DFT results

crystal, system, functional, remark, thermochemical threshold at 0 K [eV]
gas-phase dissociative ionization e⁻ + Ta(NMe2) → Ta⁺ + NMe2 + 2 e⁻, -, B2GP-PLYP-D3(BJ)//ωB97X-D3(BJ), not checked against measurements; spin-contaminated; an atom's spin-orbit lowering may be too small, 11.23
gas-phase DEA reaction NiO₂ + e⁻ → NiO⁻ + O, -, r²SCAN-D4//ωB97X-D3(BJ), not checked against measurements; a ground state's spin is unsure, 1.71
OH⁻ formation from PO(OH)₂ by gas-phase DEA with loss of neutral PO(OH), -, ωB97M-V//ωB97X-D3(BJ), not checked against measurements, 0.55
gas-phase dissociative ionization e⁻ + GaCl(NMe2)2 → Ga(NMe2)2 + Cl⁺ + 2 e⁻, -, B2GP-PLYP-D3(BJ)//ωB97X-D3(BJ), not checked against measurements, 17.43
electron-impact fragmentation of AlFCl gas into the cation AlCl⁺ and the atomic anion F⁻, -, ωB97M-V//ωB97X-D3(BJ), not checked against measurements, 10.38
"dissociative (e,2e) reaction of gas-phase GeHFCl leading to neutral GeHCl and the F⁺ ion", -, PBE0-D3(BJ)//ωB97X-D3(BJ), not checked against measurements, 21.23
"dissociative electron ionization of gaseous CH₂(SiCl₃)₂ to SiCl₃, rearranged SiCl₃CH₂⁺ and 2e⁻", parent molecule: bis(trichlorosilyl)methane, B2GP-PLYP-D3(BJ)//ωB97X-D3(BJ), not checked against measurements, 12.57
gas-phase dissociative electron attachment e⁻ + SnCl2(OEt) → SnCl2⁻ + OEt, -, ωB97M-V//ωB97X-D3(BJ), not checked against measurements; a structure keeps a stray imaginary mode, -0.32
gas-phase dissociative ionization e⁻ + CrMe → Cr⁺ + CH3 + 2 e⁻, -, r²SCAN-D4//ωB97X-D3(BJ), not checked against measurements, 9.19
the gas-phase dissociative electron attachment e⁻ + SeCl(SMe) → Se(SMe)⁻ + Cl, -, CCSD(T)//ωB97X-D3(BJ), not checked against measurements, 0.47
NH₂⁻ formation from S(NH₂)₂ by gas-phase DEA with loss of neutral H₂NS, -, ωB97M-V//ωB97X-D3(BJ), not checked against measurements, 1.88
dissociative electron capture by gaseous SiFI₂ to give SiI₂ + F⁻, -, PBE0-D3(BJ)//ωB97X-D3(BJ), not checked against measurements, 1.46
gas-phase dissociative ionization e⁻ + Zn(OH)(hfac) → Zn(hfac) + OH⁺ + 2 e⁻, hfac: hexafluoroacetylacetonato, PBE0-D3(BJ)//ωB97X-D3(BJ), not checked against measurements, 16.91
the gas-phase dissociative electron attachment e⁻ + n-C5H12 → CH3CHCH2CH2CH3 + H⁻, parent molecule: pentane, CCSD(T)//ωB97X-D3(BJ), not checked against measurements, 3.47
gas-phase dissociative ionization e⁻ + MoCp2(OH)2 → MoCp2(OH)⁺ + OH + 2 e⁻, -, r²SCAN-D4//ωB97X-D3(BJ), not checked against measurements, 8.65
gas-phase EI fragmentation AlCl₃(CO) + e⁻ → [AlCl₂(CO)]⁺ + Cl + 2e⁻, -, CCSD(T)//ωB97X-D3(BJ), not checked against measurements, 12.09
gas-phase dissociative ionization e⁻ + BH(NHMe)2 → B(NHMe)2⁺ + H + 2 e⁻, -, B2GP-PLYP-D3(BJ)//ωB97X-D3(BJ), not checked against measurements, 9.81
the gas-phase dissociative ionization e⁻ + SiMe2(NMe2)2 → SiMe2(NMe2) + NMe2⁺ + 2 e⁻, -, PBE0-D3(BJ)//ωB97X-D3(BJ), "not checked against measurements; a ground state's spin is unsure; the ion is taken intact, though it has a lower isomer", 12.56
gas-phase dissociative ionization e⁻ + SiF3(NHMe) → SiF3 + NHMe⁺ (rearranged) + 2 e⁻, -, B2GP-PLYP-D3(BJ)//ωB97X-D3(BJ), not checked against measurements, 10.72
gas-phase dissociative ionization e⁻ + ZrCl3(OtBu) → ZrCl2(OtBu)⁺ + Cl + 2 e⁻, -, B2GP-PLYP-D3(BJ)//ωB97X-D3(BJ), not checked against measurements, 11.94
"the gas-phase dissociative ionization e⁻ + Fe(C4H6)(CO) → Fe(CO)⁺ + 1,3-C4H6 + 2 e⁻", ligand: butadiene, B2GP-PLYP-D3(BJ)//ωB97X-D3(BJ), not checked against measurements, 8.88
gas-phase EI fragmentation BCl₂Br + e⁻ → [BClBr]⁺ + Cl + 2e⁻, -, B2GP-PLYP-D3(BJ)//ωB97X-D3(BJ), not checked against measurements, 12.16
the gas-phase dissociative electron attachment e⁻ + BClBr2 → BClBr + Br⁻, -, PBE0-D3(BJ)//ωB97X-D3(BJ), not checked against measurements, 0.95
gas-phase dissociative electron attachment e⁻ + BCl2(dmae) → BCl2⁻ + dmae, dmae: 2-dimethylaminoethoxo, PBE0-D3(BJ)//ωB97X-D3(BJ), not checked against measurements, 4.89